{"formula": "Hg2S2SeTeZn2", "sg": "Cm, No. 8", "xc": "HSE06", "mass per unit volume [g/cm^3]": 6.463, "⟨dNN⟩ [Å]": 2.496, "unit-cell parameter a [Å]": 15.31, "b-axis lattice constant [Å]": 4.157, "c [Å]": 7.276, "conventional unit-cell parameter β [deg]": 117.0}
{"formula": "As5Cs2Mg2PZn6", "sg": "Fmm2, No. 42", "xc": "r2SCAN", "mass per unit volume [g/cm^3]": 4.858, "⟨dNN⟩ [Å]": 2.680, "unit-cell parameter a [Å]": 8.351, "b-axis lattice constant [Å]": 8.527, "c [Å]": 21.36, "mean As–neighbor distance (4 nearest neighbors) [Å]": 2.542}
{"formula": "FeMn2NiPd7Pt", "sg": "Cm, No. 8", "xc": "r2SCAN", "mass per unit volume [g/cm^3]": 11.23, "⟨dNN⟩ [Å]": 2.670, "unit-cell parameter a [Å]": 9.427, "b-axis lattice constant [Å]": 5.474, "c [Å]": 6.674, "conventional unit-cell parameter β [deg]": 90.97}
{"formula": "CdHg2S3SeZn", "sg": "Pm, No. 6", "xc": "PBEsol", "mass per unit volume [g/cm^3]": 6.429, "⟨dNN⟩ [Å]": 2.448, "unit-cell parameter a [Å]": 5.824, "b-axis lattice constant [Å]": 4.072, "c [Å]": 8.213, "conventional unit-cell parameter β [deg]": 90.05}
{"formula": "Al5Cu3Ru2", "sg": "C2/m, No. 12", "xc": "r2SCAN", "mass per unit volume [g/cm^3]": 6.273, "⟨dNN⟩ [Å]": 2.476, "unit-cell parameter a [Å]": 11.45, "b-axis lattice constant [Å]": 4.048, "c [Å]": 7.136, "conventional unit-cell parameter β [deg]": 122.4}
{"formula": "As6CsNa15Rb2", "sg": "P31m, No. 157", "xc": "r2SCAN", "mass per unit volume [g/cm^3]": 2.598, "⟨dNN⟩ [Å]": 3.015, "unit-cell parameter a [Å]": 8.761, "c [Å]": 10.56, "mean Rb–neighbor distance (11 nearest neighbors) [Å]": 3.723, "mean Cs–neighbor distance (11 nearest neighbors) [Å]": 3.763}
{"formula": "CdGaHgLiTe4", "sg": "I-4, No. 82", "xc": "PBEsol", "mass per unit volume [g/cm^3]": 5.878, "⟨dNN⟩ [Å]": 2.687, "unit-cell parameter a [Å]": 6.418, "c [Å]": 12.35, "mean Hg–neighbor distance (4 nearest neighbors) [Å]": 2.814, "mean Cd–neighbor distance (4 nearest neighbors) [Å]": 2.797}
{"formula": "Co3Ir5Rh", "sg": "Imm2, No. 44", "xc": "PBEsol", "remark": "doubtful", "mass per unit volume [g/cm^3]": 17.89, "⟨dNN⟩ [Å]": 2.579, "unit-cell parameter a [Å]": 3.721, "b-axis lattice constant [Å]": 7.912, "c [Å]": 7.821, "mean Co–neighbor distance (12 nearest neighbors) [Å]": 2.615}
{"formula": "Ba2GeN4Si", "sg": "I-4, No. 82", "xc": "HSE06", "mass per unit volume [g/cm^3]": 5.989, "⟨dNN⟩ [Å]": 2.023, "mean Si–neighbor distance (4 nearest neighbors) [Å]": 1.756, "mean Ge–neighbor distance (4 nearest neighbors) [Å]": 1.864}
{"formula": "NiPtAl", "sg": "Pnma", "xc": "r2SCAN", "mass per unit volume [g/cm^3]": 11.91, "⟨dNN⟩ [Å]": 2.492, "unit-cell parameter a [Å]": 5.366, "b-axis lattice constant [Å]": 3.808, "c [Å]": 7.663, "mean Pt–neighbor distance (13 nearest neighbors) [Å]": 2.708}
{"formula": "AlCu4GaY", "sg": "I-4m2, No. 119", "xc": "r2SCAN", "mass per unit volume [g/cm^3]": 7.113, "⟨dNN⟩ [Å]": 2.503, "mean Al–neighbor distance (10 nearest neighbors) [Å]": 2.618, "mean Ga–neighbor distance (10 nearest neighbors) [Å]": 2.618}
{"formula": "Hf2Se3Te3", "sg": "Pm, No. 6", "xc": "rVV10", "mass per unit volume [g/cm^3]": 7.416, "⟨dNN⟩ [Å]": 2.759, "unit-cell parameter a [Å]": 5.706, "b-axis lattice constant [Å]": 3.839, "c [Å]": 10.01, "conventional unit-cell parameter β [deg]": 94.54}
{"formula": "Ag2BeS2SnTe2", "sg": "C2, No. 5", "xc": "HSE06", "mass per unit volume [g/cm^3]": 5.382, "⟨dNN⟩ [Å]": 2.377, "unit-cell parameter a [Å]": 8.606, "b-axis lattice constant [Å]": 11.06, "c [Å]": 5.886, "conventional unit-cell parameter β [deg]": 133.1}
{"formula": "Ag2Al4Cu3", "sg": "Imm2, No. 44", "xc": "r2SCAN", "mass per unit volume [g/cm^3]": 6.635, "⟨dNN⟩ [Å]": 2.636, "unit-cell parameter a [Å]": 3.852, "b-axis lattice constant [Å]": 8.201, "c [Å]": 8.149, "mean Cu–neighbor distance (12 nearest neighbors) [Å]": 2.698}
{"formula": "Y8O5N", "sg": "C222", "xc": "r2SCAN", "mass per unit volume [g/cm^3]": 5.801, "⟨dNN⟩ [Å]": 2.389, "unit-cell parameter a [Å]": 6.780, "b-axis lattice constant [Å]": 10.03, "c [Å]": 6.780, "mean N–neighbor distance (6 nearest neighbors) [Å]": 2.406}
{"formula": "LaAlTaNbO8", "sg": "P2", "xc": "HSE06", "mass per unit volume [g/cm^3]": 6.513, "⟨dNN⟩ [Å]": 1.930, "unit-cell parameter a [Å]": 4.936, "b-axis lattice constant [Å]": 5.714, "c [Å]": 5.136, "conventional unit-cell parameter β [deg]": 92.24}
{"formula": "Na3Li3ZnNi2O6", "sg": "P31m", "xc": "r2SCAN", "mass per unit volume [g/cm^3]": 3.870, "⟨dNN⟩ [Å]": 2.023, "unit-cell parameter a [Å]": 5.674, "c [Å]": 5.672, "mean Zn–neighbor distance (4 nearest neighbors) [Å]": 1.987, "mean Ni–neighbor distance (4 nearest neighbors) [Å]": 1.971}
{"formula": "Li8S3O", "sg": "Pm-3m", "xc": "PBEsol", "mass per unit volume [g/cm^3]": 1.762, "⟨dNN⟩ [Å]": 2.239, "unit-cell parameter a [Å]": 5.407, "mean S–neighbor distance (8 nearest neighbors) [Å]": 2.397, "mean O–neighbor distance (8 nearest neighbors) [Å]": 2.186}
{"formula": "FeRe4Si3", "sg": "I4/mcm, No. 140", "xc": "r2SCAN", "mass per unit volume [g/cm^3]": 13.98, "⟨dNN⟩ [Å]": 2.449, "unit-cell parameter a [Å]": 9.401, "c [Å]": 4.757, "mean Fe–neighbor distance (6 nearest neighbors) [Å]": 2.446}
{"formula": "Ag8Ge3S12Si", "sg": "P1, No. 1", "xc": "r2SCAN", "mass per unit volume [g/cm^3]": 4.701, "⟨dNN⟩ [Å]": 2.301, "unit-cell parameter a [Å]": 6.673, "b-axis lattice constant [Å]": 6.698, "c [Å]": 11.81, "mean Si–neighbor distance (4 nearest neighbors) [Å]": 2.141}
{"formula": "GeMg4N8Sn3", "sg": "P1, No. 1", "xc": "HSE06", "mass per unit volume [g/cm^3]": 4.992, "⟨dNN⟩ [Å]": 1.999, "unit-cell parameter a [Å]": 5.379, "b-axis lattice constant [Å]": 5.799, "c [Å]": 6.804, "mean Ge–neighbor distance (4 nearest neighbors) [Å]": 1.876}
{"formula": "LiNa3O4Pt", "sg": "Cm, No. 8", "xc": "r2SCAN", "mass per unit volume [g/cm^3]": 4.899, "⟨dNN⟩ [Å]": 2.029, "unit-cell parameter a [Å]": 9.840, "b-axis lattice constant [Å]": 4.519, "c [Å]": 7.032, "conventional unit-cell parameter β [deg]": 133.4}
{"formula": "CdNb2O6", "sg": "C2/m, No. 12", "xc": "r2SCAN", "mass per unit volume [g/cm^3]": 5.427, "⟨dNN⟩ [Å]": 1.905, "unit-cell parameter a [Å]": 9.996, "b-axis lattice constant [Å]": 3.787, "c [Å]": 7.059, "conventional unit-cell parameter β [deg]": 115.5, "measured": "CdNb2O6 (Pbcn): density 5.93 g/cm³ (single crystal, 290 K)"}
{"formula": "Ca3O12Sr", "sg": "C2, No. 5", "xc": "HSE06", "mass per unit volume [g/cm^3]": 3.233, "⟨dNN⟩ [Å]": 1.676, "unit-cell parameter a [Å]": 13.22, "b-axis lattice constant [Å]": 5.753, "c [Å]": 6.077, "conventional unit-cell parameter β [deg]": 117.3}
{"formula": "HfSe3Zr", "sg": "R-3, No. 148", "xc": "r2SCAN", "mass per unit volume [g/cm^3]": 7.175, "⟨dNN⟩ [Å]": 2.708, "unit-cell parameter a [Å]": 6.514, "mean Hf–neighbor distance (6 nearest neighbors) [Å]": 2.709, "mean Zr–neighbor distance (6 nearest neighbors) [Å]": 2.710}
{"formula": "Fe6In2PbSn3", "sg": "Imm2, No. 44", "xc": "r2SCAN", "remark": "not the ground state", "mass per unit volume [g/cm^3]": 8.394, "⟨dNN⟩ [Å]": 2.665, "unit-cell parameter a [Å]": 5.342, "b-axis lattice constant [Å]": 9.028, "c [Å]": 9.255, "mean Sn–neighbor distance (6 nearest neighbors) [Å]": 2.723}
{"formula": "Cd8SSeTe6", "sg": "Pm, No. 6", "xc": "PBEsol", "mass per unit volume [g/cm^3]": 5.782, "⟨dNN⟩ [Å]": 2.707, "unit-cell parameter a [Å]": 7.762, "b-axis lattice constant [Å]": 4.491, "c [Å]": 14.87, "conventional unit-cell parameter β [deg]": 100.1}
{"formula": "As8Sc5Ti3", "sg": "Cm, No. 8", "xc": "r2SCAN", "mass per unit volume [g/cm^3]": 5.165, "⟨dNN⟩ [Å]": 2.651, "unit-cell parameter a [Å]": 26.03, "b-axis lattice constant [Å]": 3.776, "c [Å]": 6.539, "conventional unit-cell parameter β [deg]": 104.5}
{"formula": "GaNV3", "sg": "Cmcm, No. 63", "xc": "r2SCAN", "mass per unit volume [g/cm^3]": 6.670, "⟨dNN⟩ [Å]": 2.106, "unit-cell parameter a [Å]": 2.968, "b-axis lattice constant [Å]": 10.13, "c [Å]": 7.831, "mean N–neighbor distance (6 nearest neighbors) [Å]": 1.994}
{"formula": "AlAsIn5P5", "sg": "R3, No. 146", "xc": "HSE06", "mass per unit volume [g/cm^3]": 4.577, "⟨dNN⟩ [Å]": 2.480, "unit-cell parameter a [Å]": 7.157, "c [Å]": 20.39, "mean As–neighbor distance (4 nearest neighbors) [Å]": 2.580, "mean P–neighbor distance (4 nearest neighbors) [Å]": 2.529}
{"formula": "SSe3Y2", "sg": "P1, No. 1", "xc": "HSE06", "mass per unit volume [g/cm^3]": 4.844, "⟨dNN⟩ [Å]": 2.644, "nearest-neighbor distance averaged over S atoms [Å]": 2.220, "nearest-neighbor distance averaged over Se atoms [Å]": 2.645}
{"formula": "CoCu4S7Sn2", "sg": "C2, No. 5", "xc": "r2SCAN", "remark": "not the ground state", "mass per unit volume [g/cm^3]": 4.685, "⟨dNN⟩ [Å]": 2.305, "unit-cell parameter a [Å]": 12.04, "b-axis lattice constant [Å]": 5.397, "c [Å]": 8.542, "conventional unit-cell parameter β [deg]": 98.15}